With RPBE//rev-vdW-DF2, we obtain for the Si2H6* → SiH3SiH2* + H* step on an Ir(111) slab with 2.5 Me-amd per nm² already adsorbed (1.61 nm² cell, Me-amd: N,N'-dimethylacetamidinate) (remark: not checked against measurements; it may split as it lands; a bond is so stretched that an adsorbate may be little more than its pieces) a surface reaction energy ΔE, each adsorbate in its own cell of -1.54 eV.

Calculations on CH2NH(ads) → CH2(ads) + NH(ads) on mixed-terminated (Al/Ru) RuAl(110) with rev-vdW-DF2 (remark: not checked against measurements) yield a surface reaction energy ΔE, each adsorbate in its own cell of -0.40 eV.

Calculations on the bimolecular surface reaction of Zn(C2H5)2 and WO2Cl2 adsorbates to Zn(C2H5)2Cl and WO2Cl adsorbates on the (110) face of tungsten with r2SCAN+rVV10//rev-vdW-DF2 (remark: this method puts whole depositions too far uphill; a pose with a barely broken bond is lower; a bond is so stretched that an adsorbate may be little more than its pieces) yield a surface reaction energy ΔE, each adsorbate in its own cell of 1.17 eV.

With rev-vdW-DF2, we obtain for the reaction Pt(CH3)2(cod)* → Pt(CH3)(cod)* + CH3* on Pt(111) (cod: 1,5-cyclooctadiene) (remark: this method puts whole depositions too far uphill) a surface reaction energy ΔE, each adsorbate in its own cell of -0.61 eV.

Calculations on the reaction Al(N(CH3)2)2Cl* → Al(N(CH3)2)Cl* + N(CH3)2* on Al/Cu-terminated θ-CuAl2(101) with r2SCAN+rVV10//rev-vdW-DF2 (remark: this method puts whole depositions too far uphill) yield a surface reaction energy ΔE, each adsorbate in its own cell of 0.04 eV.

Calculations on the reaction N-H* + N-ZnEt* → (N)2Zn* + C2H6 (later ligand exchange; following N-H* + ZnEt2 → N-ZnEt* + C2H6; the grafted Zn is bonded to one N and one NH2 of the surface) on β-Si3N4(0001) with respective NH2 and NH surface densities of 6.0 and 6.0 nm⁻² (1.50 nm² cell) with RPBE//r2SCAN+rVV10 (remark: not checked against measurements; may be largely strain) yield an energy of reaction including desorption of the gaseous product of 0.03 eV, a reaction energy with the products still adsorbed of 0.18 eV and an energy required to desorb the gaseous product of -0.15 eV.

Calculations on CH3CH(CH3)N* → CH3C(CH3)N* + H* on the Al-terminated NiAl(100) surface with optB88-vdW//rev-vdW-DF2 (remark: not checked against measurements) yield a surface reaction energy ΔE, each adsorbate in its own cell of -0.42 eV.

Calculations on Hf(NH)Br3(ads) → HfBr3(ads) + NH(ads) on mixed-terminated (Hf/N) HfN(100) with RPBE//rev-vdW-DF2 (remark: this method puts whole depositions too far uphill) yield a surface reaction energy ΔE, each adsorbate in its own cell of 1.99 eV.

With rev-vdW-DF2//r2SCAN+rVV10, we obtain for the reaction SbH* → Sb* + H* (decomposition of an adsorbed fragment; the group's H moves to a surface Ge atom that is two bonds from its site) bridging the two atoms of one dimer (Ge and Ge) on otherwise clean germanium (001)-(2×1) surface (2.56 nm² cell) (remark: not checked against measurements) a reaction energy ΔE of 0.12 eV.

Calculations on the elementary reaction ZrBr4(ads) + AlH2(ads) → AlH2Br(ads) + ZrBr3(ads) on the Al-terminated (110) surface of ZrAl3 (D0_23) with r2SCAN+rVV10//rev-vdW-DF2 (remark: this method puts whole depositions too far uphill) yield a surface reaction energy ΔE, each adsorbate in its own cell of 0.25 eV.

With rev-vdW-DF2, we obtain for iodine-assisted abstraction HCOOH* + I* → HCOO* + HI* on Mo(110) precovered with 5.3 I per nm² (1.12 nm² cell) (remark: not checked against measurements; the layer rearranges into a higher form than its reference, and a lower one may exist) a surface reaction energy ΔE, each adsorbate in its own cell of 0.69 eV.

Calculations on the formation of Ta(CH3OH)(CH3O)4(NH)* from Ta(CH3O)5(NH2)* on the N-terminated (10-11) facet of ε-phase TaN with RPBE//rev-vdW-DF2 (remark: this method puts whole depositions too far uphill) yield a surface reaction energy ΔE, each adsorbate in its own cell of -0.05 eV.